Calculated properties

At the r2SCAN+SOC level, Ta5NbMo6 (Immm) (remark: doubtful: it includes the strain energy of another functional's geometry) shows a formation enthalpy of -0.19 eV atom⁻¹. According to HSE06 hybrid DFT, PdPt5AlIn (Immm) has a formation enthalpy of -0.66 eV atom⁻¹. At the MS-PBEl level, Ta4Se3S5 (Cm) (remark: doubtful: it includes the strain energy of another functional's geometry) shows a formation enthalpy of -0.83 eV atom⁻¹. According to MACE-MPA-0 (machine-learned potential), KHfBr3 (P63/mmc) has a formation enthalpy of -1.34 eV atom⁻¹. At the r2SCAN+SOC level, Sr2MgZn (R3m) (remark: doubtful: it includes the strain energy of another functional's geometry) shows a formation enthalpy of -0.06 eV atom⁻¹. At the r2SCAN+SOC level, BaMo3Te3 (P63/m) shows a formation enthalpy of -0.72 eV atom⁻¹. At the PET-OMat-S (machine-learned potential) level, V4Fe5Ga (P4/mmm) shows a formation enthalpy of -0.17 eV atom⁻¹. According to SevenNet-l3i5 (machine-learned potential), marcasite-type PtBi2 has a formation enthalpy of -0.26 eV atom⁻¹. At the r2SCAN+D3(BJ)-ATM level, Zr4I4BrCl3 (P1) shows a formation enthalpy of -1.57 eV atom⁻¹. According to HSE06+D3(BJ), a 2D slab of W3S4Te2 (Cm) (1 layer) (remark: doubtful: it includes the strain energy of another functional's geometry) has a formation enthalpy of -0.50 eV atom⁻¹. According to r2SCAN+rVV10, Hf2ZrCoCu2Al3 (Amm2) (remark: doubtful: it includes the strain energy of another functional's geometry) has a formation enthalpy of -0.49 eV atom⁻¹. At the MACE-MPA-0 (machine-learned potential) level, LaCu3P2 (C2/m) shows a formation enthalpy of -0.63 eV atom⁻¹. At the MACE-MPA-0 (machine-learned potential) level, Ca2AgCu3P4 (P-4m2) shows a formation enthalpy of -0.50 eV atom⁻¹. According to r2SCAN meta-GGA, ZrSn3S4Se4 (C2/m) has a formation enthalpy of -0.71 eV atom⁻¹. At the DFT (PBEsol) level, Ba8Ag2AsP (C2/m) shows a formation enthalpy of -0.42 eV atom⁻¹. According to rVV10, PtPd2Te3Se3 (R3) has a formation enthalpy of -0.30 eV atom⁻¹. According to r2SCAN-L, InRhF6 (C2/m) (remark: doubtful: it includes the strain energy of another functional's geometry) has a formation enthalpy of -2.12 eV atom⁻¹. According to BEEF-vdW, VMoGe4 (Cmme) has a formation enthalpy of -0.09 eV atom⁻¹. At the HSE06 hybrid DFT level, MoRuAl (I4mm) (remark: doubtful: it includes the strain energy of another functional's geometry) shows a formation enthalpy of -0.45 eV atom⁻¹. According to r2SCAN+D3(BJ)-ATM, Al6P5As (C2) has a formation enthalpy of -0.71 eV atom⁻¹. According to SG4, Hf4RuZn3 (P4/mmm) (remark: doubtful: it includes the strain energy of another functional's geometry) has a formation enthalpy of -0.34 eV atom⁻¹. According to MS-PBEl, Ta5Ru (P4/mmm) (remark: doubtful: it includes the strain energy of another functional's geometry) has a formation enthalpy of -0.19 eV atom⁻¹. According to HSE06 hybrid DFT, PdPt3Cu4 (Im-3m) (remark: doubtful: it includes the strain energy of another functional's geometry) has a formation enthalpy of -0.17 eV atom⁻¹. According to PET-MAD-S 1.6 (machine-learned potential), CuSn2 (Pnma) has a formation enthalpy of 0.12 eV atom⁻¹.